Calculated properties

formula & system & method & zero-point vibrational energy (ZPVE) [eV] \\
\hline
gaseous La(NMe2)3⁺ & doublet, cation of: tris(dimethylamido)lanthanum & ωB97X-D3(BJ) & 6.596 \\
gaseous LaCl3(py)⁻ & doublet, anion of: trichloro(pyridine)lanthanum & ωB97X-D3(BJ) & 2.439 \\